DFT results

DFT (PBE) run on potassium manganese hydride KMnH₃ [Pm3̄m], spins ferromagnetic (remark: doubtful) finished: density of electronic states g(E) within roughly 0.4 eV on either side of the Fermi level = 0.415 states/eV per atom, spin polarization around the Fermi energy = -66.38 %
DFT (r2SCAN) run on zirconium tantalum molybdenum silicide ZrTa₂MoSi₈ [C222] finished: density of electronic states g(E) within roughly 0.4 eV on either side of the Fermi level = 0.344 states/eV per atom